## AgNOF6 [R3]
the Bethe-Salpeter equation (on r2SCAN's bands) results
BSE binding energy of the lowest singlet exciton: 2.615 eV
energy of the first bright exciton relative to the lowest singlet exciton: 1288 meV
total oscillator strength f_tot of the first bright exciton: 0.13 per nm³
oscillator strength of the first bright exciton along its strongest polarization direction: 0.4 per nm³
singlet–triplet exchange splitting of the lowest exciton: 480.2 meV

## NbSCl₃ [No. 8]
the Bethe-Salpeter equation (on r2SCAN's bands) results
BSE binding energy of the lowest singlet exciton: 0.862 eV
energy of the first bright exciton relative to the lowest singlet exciton: 297 meV
total oscillator strength f_tot of the first bright exciton: 0.19 per nm³
oscillator strength of the first bright exciton along its strongest polarization direction: 0.6 per nm³
singlet–triplet exchange splitting of the lowest exciton: 135.4 meV

## CaNbO₂N [No. 9]
the Bethe-Salpeter equation (on r2SCAN's bands) results
BSE binding energy of the lowest singlet exciton: 0.398 eV
energy of the first bright exciton relative to the lowest singlet exciton: 112 meV

## scheelite CeGeO₄
the Bethe-Salpeter equation (on r2SCAN's bands) results
BSE binding energy of the lowest singlet exciton: 0.684 eV
energy of the first bright exciton relative to the lowest singlet exciton: 2 meV
total oscillator strength f_tot of the first bright exciton: 0.09 per nm³
oscillator strength of the first bright exciton along its strongest polarization direction: 0.3 per nm³
singlet–triplet exchange splitting of the lowest exciton: 38.8 meV

## AsOBr [No. 4]
the Bethe-Salpeter equation (on r2SCAN's bands) results
BSE binding energy of the lowest singlet exciton: 0.364 eV
energy of the first bright exciton relative to the lowest singlet exciton: 0.000 meV

## BSeBr [No. 9]
the Bethe-Salpeter equation (on r2SCAN's bands) results
BSE binding energy of the lowest singlet exciton: 0.747 eV
energy of the first bright exciton relative to the lowest singlet exciton: 0.000 meV
total oscillator strength f_tot of the first bright exciton: 2.75 per nm³
oscillator strength of the first bright exciton along its strongest polarization direction: 8.2 per nm³
singlet–triplet exchange splitting of the lowest exciton: 179.9 meV

## sodium calcium scandium oxide (NaCa₂ScO₄) [No. 8], gap: G0W0
the Bethe-Salpeter equation (on r2SCAN's bands) results
BSE binding energy of the lowest singlet exciton: 0.819 eV
energy of the first bright exciton relative to the lowest singlet exciton: 399 meV
singlet–triplet exchange splitting of the lowest exciton: 23.9 meV

## KNa₅H₄F₂ [No. 164]
the Bethe-Salpeter equation (on r2SCAN's bands) results
BSE binding energy of the lowest singlet exciton: 1.245 eV
energy of the first bright exciton relative to the lowest singlet exciton: 70 meV
E(first non-dark singlet) − E(S_1): 70 meV
singlet–triplet exchange splitting of the lowest exciton: 503.7 meV

## potassium copper bromide (K₂CuBr₃) [No. 62]
the Bethe-Salpeter equation (on r2SCAN's bands) results
BSE binding energy of the lowest singlet exciton: 0.877 eV
energy of the first bright exciton relative to the lowest singlet exciton: 5 meV
E(first non-dark singlet) − E(S_1): 5 meV
total oscillator strength f_tot of the first bright exciton: 0.58 per nm³
oscillator strength of the first bright exciton along its strongest polarization direction: 1.7 per nm³
singlet–triplet exchange splitting of the lowest exciton: 295.9 meV

## In(NO₂)Cl₂ [No. 63]
the Bethe-Salpeter equation (on r2SCAN's bands) results
BSE binding energy of the lowest singlet exciton: 3.514 eV
E(first bright exciton) − E(S_1): 2703 meV
singlet–triplet exchange splitting of the lowest exciton: 1173.8 meV

## vacancy-ordered double perovskite Cs₂TiBr₆
the Bethe-Salpeter equation (on r2SCAN's bands) results
BSE binding energy of the lowest singlet exciton: 1.359 eV
energy of the first bright exciton relative to the lowest singlet exciton: 375 meV
total oscillator strength f_tot of the first bright exciton: 0.79 per nm³
oscillator strength of the first bright exciton along its strongest polarization direction: 0.8 per nm³
singlet–triplet exchange splitting of the lowest exciton: 150.3 meV

## delafossite AgScO₂
the Bethe-Salpeter equation (on r2SCAN's bands) results
BSE binding energy of the lowest singlet exciton: 0.316 eV
energy of the first bright exciton relative to the lowest singlet exciton: 0.000 meV
total oscillator strength f_tot of the first bright exciton: 9.01 per nm³
oscillator strength of the first bright exciton along its strongest polarization direction: 13.5 per nm³
singlet–triplet exchange splitting of the lowest exciton: 71.2 meV

## HgH₂PO₄ [No. 2]
the Bethe-Salpeter equation (on r2SCAN's bands) results
BSE binding energy of the lowest singlet exciton: 0.988 eV
energy of the first bright exciton relative to the lowest singlet exciton: 0.000 meV
E(first non-dark singlet) − E(S_1): 0.000 meV
total oscillator strength f_tot of the first bright exciton: 2.45 per nm³
oscillator strength of the first bright exciton along its strongest polarization direction: 7.4 per nm³
singlet–triplet exchange splitting of the lowest exciton: 812.8 meV